PbGe2 in Cm, #8
functional: DFT (LDA)
density of states within about 0.4 eV of the Fermi energy: 0.141 states/eV per atom

MgCd3Se2S2 in Cmm2
functional: DFT-r2SCAN
atomic volume: 26.4 Å3/atom

Li5Cu in P4/mmm, #123
functional: PET-OMAD-S (machine-learned potential)
atomic volume: 17.0 Å3/atom

ordered Mg0.5Cd0.5Sc4Zr in I4/mmm, #139, +1.6% biaxial strain parallel to (110), zero out-of-plane strain
functional: DFT-PBEsol
lowest optical phonon frequency at Γ (imaginary shown as negative): 67.49 cm^-1

CaCdZn2S4 in Amm2, #38, uniaxially strained by +0.75% along [100]
functional: DFT-r2SCAN
ΔE vs. the undeformed cell: 0.256 meV per atom
σ_uniaxial (tensile > 0): 0.459 GPa

Cd3ZnSeTe3 in R3m
functional: DFT-r2SCAN
hole effective mass (harmonic mean over directions): 0.238 m0

ZrSi7 in Fm-3m, on the lattice of ZrAl7
functional: HSEsol
remark: doubtful
density of states within about 0.2 eV of the Fermi energy: 0.397 states/eV per atom

AlBN2 in Pmc21, #26
functional: DFT-HSE06
calculated band-gap energy: 5.51 eV

SrSbBiO6 in P312, #149, uniaxially strained by -1.5% along [11-20]
functional: DFT-HSE06
calculated band-gap energy: 3.38 eV

ScPdCu4 in F-43m
functional: PET-OMat-S (machine-learned potential)
VRH Poisson's ratio: 0.349
polycrystalline longitudinal sound velocity: 4.754 km s⁻¹
shear sound speed (polycrystalline): 2.287 km s⁻¹
elastic Debye temperature θD: 319.2 K

Lu3ZrO in Pm-3m, #221
functional: DFT-PBEsol
atomic volume: 20.3 Å3/atom

N2S3O in Cc, #9, at 2 gigapascals
functional: DD-r2SCANH
calculated band-gap energy: 3.79 eV

LaH2Br in R-3m, #166, at 6 gigapascals
functional: PET-MAD-S 1.6+D3(BJ) (machine-learned potential)
atomic volume: 16.4 Å3/atom

Hf2NbSb in P4/mmm, #123
functional: PET-OMat-S (machine-learned potential)
elastic stiffness constant C44: 58.62 GPa
VRH Poisson's ratio: 0.291
polycrystalline longitudinal sound velocity: 4.250 km s⁻¹
shear sound speed (polycrystalline): 2.308 km s⁻¹
elastic Debye temperature θD: 278.4 K

Ag3SeF2 in Immm, #71
functional: DFT-r2SCAN
lattice parameter a: 3.444 Å
unit-cell edge length b: 5.239 Å
lattice parameter c: 11.14 Å
D_calc: 7.277 g/cc
average nearest-neighbour interatomic distance: 2.415 Å

Mn4Fe2AlPb in I4/mmm, #139
functional: mBEEF
remark: doubtful
atomic volume: 14.5 Å3/atom